Computed values

Crystal  System  Theory  Remark  Result
bare (0001) face of ruthenium  HfCl4 adsorbed on a full inhibitor layer of C6H6 (bound by C6H6 → C6H6*; 2.5 per nm²), less one molecule per cell,, A = 1.57 nm² per cell  transition-state theory on optB88-vdW//r2SCAN+rVV10  not checked against measurements; the inhibitors move aside, over an unknown barrier; with estimated vibrations  Arrhenius activation energy of molecular desorption at 250 °C 2.27 eV; log10 of the rate constant for non-dissociative desorption in s⁻¹ at 150 °C -10.1; log10 of the rate constant for non-dissociative desorption in s⁻¹ at 250 °C -4.9; log10 of the rate constant for non-dissociative desorption in s⁻¹ at 350 °C -1.4
amorphous SiO2 with 4.1 OH per nm²  1-octanethiol adsorbed, 2.90 nm² cell  transition-state theory on optB88-vdW//r2SCAN+rVV10  not checked against measurements; one patch of a glass that a learned potential made; the slab has a lower form  Arrhenius activation energy of molecular desorption at 250 °C 1.20 eV; log10 of the rate constant for non-dissociative desorption in s⁻¹ at 150 °C 4.0; log10 of the rate constant for non-dissociative desorption in s⁻¹ at 250 °C 6.8; log10 of the rate constant for non-dissociative desorption in s⁻¹ at 350 °C 8.6; log10 of the rate constant for non-dissociative desorption in s⁻¹ at 450 °C 10.0
a-Si₃N₄ slab terminated by NH₂ (4.3 nm⁻²) and NH (4.3 nm⁻²)  (diisopropylamino)silane adsorbed, A = 1.16 nm² per cell  transition-state theory on optB88-vdW//r2SCAN+rVV10  not checked against measurements; one patch of a glass that a learned potential made; the slab has a lower form  Arrhenius activation energy of molecular desorption at 250 °C 0.70 eV; log10 of the rate constant for non-dissociative desorption in s⁻¹ at 150 °C 9.4; log10 of the rate constant for non-dissociative desorption in s⁻¹ at 250 °C 11.0; log10 of the rate constant for non-dissociative desorption in s⁻¹ at 350 °C 12.1; log10 of the rate constant for non-dissociative desorption in s⁻¹ at 450 °C 12.8
amorphous HfO₂ surface with an OH density of 6.7 nm⁻²  (cyclopentadienyl)tris(dimethylamido)hafnium adsorbed, A = 1.19 nm² per cell  transition-state theory on r2SCAN+rVV10  not checked against measurements; includes a rearrangement of the surface; one patch of a glass that a learned potential made  Arrhenius activation energy of molecular desorption at 250 °C 1.65 eV; log10 of the frequency factor for molecular desorption in s⁻¹ at 250 °C 23.6; log10 of the rate constant for non-dissociative desorption in s⁻¹ at 150 °C 3.9; log10 of the rate constant for non-dissociative desorption in s⁻¹ at 250 °C 7.7; log10 of the rate constant for non-dissociative desorption in s⁻¹ at 350 °C 10.2; log10 of the rate constant for non-dissociative desorption in s⁻¹ at 450 °C 12.0